Task: estimate the LAK result for ordered inverse spinel Mg2TiO4.
Answer: theoretical widest gap in the density of states around EF 4.146 eV and theoretical energy gap between occupied and unoccupied states 4.146 eV

Q: What does DFT-r2SCAN give for the (010) facet of CaIrO4 [P21/c] (7.7 Å thick film)?
A: The valence band maximum below the vacuum level is 5.21 eV.

Task: estimate the r2SCAN+rVV10 result for the (110) surface of Ti2CoIn [C2/m] (9.0 Å film).
Answer: E_surf 1.96 J m⁻²

Task: estimate the DFT-PBEsol result for a neutral Hf vacancy in Ca3Hf2ZrAs6 [C2/m] (36-atom cell).
Answer: N(E) within ~0.4 eV of EF 0.329 states/eV per atom

Q: What does PBEsol+DMFT give for substitutional Cl on the Br site (5-fold site) in Na2FeBr4 [Cmmm] (25% Cl doping)?
A: The long-time d-shell moment in the paramagnet (maximum over sites) is 3.891 μ_B and the max. instantaneous d moment is 3.905 μ_B.

Q: What does DFT-r2SCAN give for Zr2PdAl3 [P63/mmc]?
A: The unit cell dimension a is 5.354 Å and the c-axis lattice parameter is 8.351 Å.

Q: What does DD-RSH-CAM give for the neutral Mn vacancy in Mn2GeI6 [P-31m] (cell size N_atoms = 27) (remark: not the ground state; doubtful: the step to a band edge, which was taken from another method's bands, may not hold here)?
A: The theoretical widest gap in the density of states around EF is 3.442 eV.

Task: estimate the DFT-HSE06 result for the (100) surface of Mg2CuInS4 [I-42m] (8.4 Å film).
Answer: E_surf 1.15 J m⁻²

Q: What does DFT-PBEsol give for Cr2Rh3Pt4 [C2/m] (remark: not the ground state)?
A: The mean atomic volume is 13.8 Å3/atom.

Q: What does r2SCAN+rVV10 give for substitutional Fe on the Co site (8-fold site) in MnCo3Ga4 [P4/mmm] (sublattice concentration 1/12) (remark: doubtful)?
A: The maximum local spin moment is 3.312 μ_B.

Q: What does DFT-HSE06 give for the (001) facet of V3SiC [Pnma] (16.7 Å thick film)?
A: The N(E) within ~0.2 eV of EF is 0.358 states/eV per atom.

Q: What does HISS give for the neutral Ga vacancy (site 1 of 3) in In5Ga3Se8 [Pm] (cell size N_atoms = 32) (remark: doubtful)?
A: The theoretical widest gap in the density of states around EF is 0.819 eV, the total magnetic moment per cell is 0.500 μ_B and the maximum local spin moment is 0.054 μ_B.

Task: estimate the DFT-HSE06 result for the (010) facet of VCoGe [Pnma] (7.3 Å thick film) (remark: doubtful: it includes the strain energy of another functional's geometry).
Answer: E_surf 2.48 J m⁻²

Q: What does DFT (LDA) give for substitutional P on the N site in Hf3AuN [R-3m] (sublattice concentration 1/7) (remark: doubtful: it includes the strain energy of another functional's geometry)?
A: The energy of substitution is 5.33 eV.

Q: What does HSEsol give for BaSr3SeTe3 [Amm2]?
A: The theoretical band gap Eg is 2.37 eV.

Q: What does DFT-r2SCAN give for the (100) facet of CaBiS2Cl [C2/m] (19.7 Å thick film)?
A: The theoretical direct gap Eg,dir is 1.524 eV.

Q: What does HSEsol give for the (100) facet of perovskite BiInO3 [Pna21] (6.0 Å thick film)?
A: The valence band maximum below the vacuum level is 6.91 eV.

Task: estimate the DFT-HSE06 result for a neutral Au-on-In antisite defect in Au5Ag4In2 [Pbam] (cell size N_atoms = 44).
Answer: N(E) within ~0.4 eV of EF 0.240 states/eV per atom

Q: What does DFT-PBEsol give for the (100) surface of Rb2VCl3F [Immm] (6.3 Å film) (remark: not the ground state)?
A: The E_surf is 0.32 J m⁻².

Q: What does DFT-r2SCAN give for In substituting for Al in Ca2GaAl [Cmcm] (1 in 8)?
A: The unit cell dimension a is 9.276 Å, the unit-cell parameter b is 7.669 Å, the c-axis lattice parameter is 5.584 Å, the average distance from the impurity site to the 4 nearest atoms is 2.836 Å and the volume change per atom is 1.021 %.

Task: estimate the DFT-r2SCAN result for substitutional Mn on the Mo site in Mo2AsP [P-6m2] (sublattice concentration 1/18).
Answer: energy of substitution 0.60 eV

Task: estimate the DFT-PBEsol result for a neutral Ti-on-Pt antisite in Ti3PtSi4 [Pm] (32-atom cell).
Answer: N(E) within ~0.4 eV of EF 0.583 states/eV per atom

Task: estimate the mBEEF result for a (010) film of InPd4Sb3 (about 11 Å thick (on the ordered crystal's own axes), with Bi for the outermost Sb).
Answer: workfunction 4.79 eV

Task: estimate the DFT-r2SCAN result for Ti4AlGeC2 [P-6m2].
Answer: N(E) within ~0.4 eV of EF 0.378 states/eV per atom

Task: estimate the DFT-HSE06 result for alpha-quartz GeO2 [P3121] (remark: doubtful: two programs disagree under PBEsol).
Answer: average nearest-neighbor distance 1.736 Å and mean O–neighbor distance (2 nearest neighbors) 1.739 Å

Task: estimate the DFT-HSE06 result for Ca4SnTe5 [I4/mmm].
Answer: median of the energy distribution of optical transitions 4.250 eV

Q: What does HSEsol give for the neutral Ga vacancy (next to 2 Ga and 10 V) in V5Ga3 [I-4m2] (cell size N_atoms = 32)?
A: The N(E) within ~0.4 eV of EF is 0.486 states/eV per atom.

Task: estimate the DFT-HSE06 result for Zr2Rh25 [I4/mmm] (middle pair) (remark: doubtful: it includes the strain energy of another functional's geometry).
Answer: binding energy Eb of the defect pair (negative for attraction) 0.078 eV

Task: estimate the DFT-HSE06 result for a neutral N vacancy (next to 1 Ga and 3 In) in InGaAlN3 [P63mc] (48-atom cell).
Answer: theoretical widest gap in the density of states around EF 1.792 eV, theoretical energy gap between occupied and unoccupied states 0.000 eV, total magnetic moment per cell 1 μ_B and maximum local spin moment 0.106 μ_B

Task: estimate the DFT-r2SCAN result for the (11-20) facet of BaGaAl [P-6m2] (8.9 Å thick film).
Answer: average nearest-neighbor distance 2.836 Å, slab thickness between the outermost nuclei 7.017 Å and minimum atomic pair distance r_min 2.454 Å

Task: estimate the DFT-PBEsol result for the (100) surface of CaPtAuAl2 [P4/nmm] (6.4 Å film) (remark: doubtful).
Answer: workfunction 4.00 eV

Task: estimate the AM05 result for substitutional Ge on the Al site in Au2Zn2Al [P2/c] (sublattice concentration 1/6) (remark: doubtful: it includes the strain energy of another functional's geometry).
Answer: energy of substitution 1.04 eV